Mn2Bi3, (0001) thin film, around 9 angstroms thick, outermost manganese swapped out for titanium | GGA-PBEsol (remark: doubtful: the pseudopotential, basis or grid may have caused an error) | magnetic moment 0.46 μB/atom
Al5In3Sb4As4 in Cm | SevenNet-l3i5+D3(BJ) (machine-learned potential) | cell volume per atom 28.1 Å³/atom
full-Heusler VCo2Ga, (110) surface, 6.0 Å thick layer | DFT-LDA (remark: doubtful) | maximum atom-resolved spin moment 0.001 Bohr magnetons
Mg2Ga in R32, no. 155, (10-10) surface, 6.2 Å thick layer | AM05 | E_vac − EF 3.11 eV
1T-titanium(IV) sulfide in P-3m1, no. 164 | PBE0 | calculated widest band gap in the vicinity of the Fermi level 1.260 eV | calculated electronic gap between occupied and empty levels 1.260 eV; vs observed: optical gap = 0.7 eV (C6, 298 K, Ti1+xS2, x near 0)
BaSrSi in Pnma, no. 62, (100) surface, 12.6 Å thick layer | r²SCAN | γ_surf 0.54 J m⁻²
Sc2HfCu, (110) film, about 9 Å thick (on the ordered crystal's own axes) | HISS | E_vac − EF 3.14 eV
VMoN in P4/nmm, no. 129, (100) surface, 4.3 Å thick layer | vdW-DF2 | E_vac − EF 4.48 eV
HgZn2S3 in P21, no. 4, Li replacing Hg, site fraction 1/4 | PET-OMAD-S+D3(BJ) (machine-learned potential) | substitutional energy -1.38 eV
CaAu3Zn3 in P63/m, no. 176, (0001) surface, 8.4 Å thick layer | HSE | calculated band gap 0.00 eV
Zr3FeN in Cmcm, no. 63 | r²SCAN | enthalpy of formation -0.82 eV/atom
Y8Ge3PS4 in R-3m | GGA-PBEsol | electronic DOS in a window of about ±0.4 eV centered on the Fermi energy 0.247 states/eV per atom
Mg3Ru in I4/mmm, no. 139, (100) surface, 4.1 Å thick layer | GGA-PBEsol | E_vac − EF 3.28 eV
AlB2P3 in Pmm2, no. 25, Ge replacing Al, site fraction 1/8 | PET-MAD-S 1.6 (machine-learned potential) | substitutional energy 0.44 eV
Sc2Zr2Ag in I4/mmm, no. 139, (110) surface, 4.5 Å thick layer | r²SCAN (remark: doubtful) | electronic DOS in a window of about ±0.2 eV centered on the Fermi energy 1.245 states/eV per atom
Pt5PdTe12 in C2/m, no. 12 | r2SCAN+D3(BJ) | enthalpy of formation -0.41 eV/atom
PtCu2Al2 in P3m1, no. 156, (11-20) surface, 6.1 Å thick layer | r2SCAN+SOC | electronic DOS in a window of about ±0.2 eV centered on the Fermi energy 0.378 states/eV per atom
ordered K0.5Na0.5HgBr3 in R-3, no. 148, (11-20) surface, 10.7 Å thick layer | HSE12+SOC | electron affinity (EA) 3.76 eV
TaCo2Ni, (100) film, about 9 Å thick | HSE | electronic DOS in a window of about ±0.2 eV centered on the Fermi energy 0.279 states/eV per atom | DOS spin polarization near EF -6.76 % | maximum atom-resolved spin moment 1.990 Bohr magnetons
Pb2SnSe3 in P2/m, no. 10, S replacing Se (site 3 of 4), site fraction 1/12 | DFT-LDA (remark: doubtful: it includes the strain energy of another functional's geometry) | substitutional energy -0.14 eV
YScInAl in P4mm, neutral Sc-on-Y antisite, 32-atom cell | HSE03 | electronic DOS in a window of about ±0.4 eV centered on the Fermi energy 0.505 states/eV per atom
RhMn3Te8 in R-3m | rVV10 | single-crystal elastic constant C13 21.43 GPa | single-crystal elastic constant C33 46.56 GPa | single-crystal elastic constant C44 6.52 GPa | maximum atom-resolved spin moment 3.133 Bohr magnetons | isotropic Poisson ratio (VRH) 0.336
Sc8As4S3 in C2/m, no. 12, Zr replacing Sc (next to 2 As and 3 S), site fraction 1/16 | vdW-DF2 (remark: doubtful: it includes the strain energy of another functional's geometry) | substitutional energy 0.92 eV
HfMn4P2 in P42/mnm, no. 136, (100) surface, 10.1 Å thick layer | GGA-PBEsol (remark: doubtful) | electronic DOS in a window of about ±0.2 eV centered on the Fermi energy 0.871 states/eV per atom | DOS spin polarization near EF -12.73 % | maximum atom-resolved spin moment 3.114 Bohr magnetons
Ni4MnFe3 in I4/mmm, no. 139 | DFT-LDA | electronic DOS in a window of about ±0.4 eV centered on the Fermi energy 1.192 states/eV per atom | DOS spin polarization near EF 15.51 % | Voigt–Reuss–Hill shear modulus 118.9 GPa | isotropic Young's modulus in the Voigt–Reuss–Hill (VRH) scheme 305.4 GPa | highest Gamma-point phonon wavenumber of the calculated cell 330.3 cm-1 | maximum atom-resolved spin moment 2.398 Bohr magnetons
ordered W0.75Mo0.25S1.5Se0.5 in P-6m2, no. 187, neutral Se vacancy, 36-atom supercell | GFN1-xTB (tight binding) (remark: doubtful: it relaxed to a cell whose proportions differ from the given one's by over 8%) | calculated electronic gap between occupied and empty levels 0.065 eV
CdSnS2 in P63mc, (11-20) surface, 4.0 Å film | HSE | calculated min. direct gap 2.664 eV
HfPo in P63/mmc, no. 194, (11-20) surface, 9.3 Å thick layer | HSE | electronic DOS in a window of about ±0.4 eV centered on the Fermi energy 0.431 states/eV per atom
fergusonite LaNbO4 in C2/c, (110) surface, 9.8 Å film | r²SCAN | electron affinity (EA) 1.03 eV
delta-Al3Ni2 in P-3m1, Li substituting for Ni, 1 in 12 | r²SCAN | electronic DOS in a window of about ±0.4 eV centered on the Fermi energy 0.265 states/eV per atom
CaAu2Si2, (100) thin film, around 11 angstroms thick, outermost gold swapped out for copper | HSE | electronic DOS in a window of about ±0.2 eV centered on the Fermi energy 0.335 states/eV per atom
Ta3Pd2 in I4/mmm, no. 139, Au replacing Pd, doped with 25% gold | GGA-PBEsol | electronic DOS in a window of about ±0.4 eV centered on the Fermi energy 0.705 states/eV per atom